* antipolar orthorhombic (Pbca) Hf<sub>0.5</sub>Zr<sub>0.5</sub>O<sub>2</sub> co-doped with 6.25 cat.% La and 6.25 cat.% Ta, ε<sub>xx</sub> = ε<sub>yy</sub> = 0% referred to the polar phase's (001) plane, this phase's own lowest-energy orientation, one SQS realization, Hf<sub>14</sub>Zr<sub>14</sub>La<sub>2</sub>Ta<sub>2</sub>O<sub>64</sub>: r²SCAN+rVV10 effective coordination number of La 6.9, average bond length of La 2.373 Å, effective coordination number of Hf 6.8, average bond length of Hf 2.137 Å, effective coordination number of Zr 6.8, average bond length of Zr 2.150 Å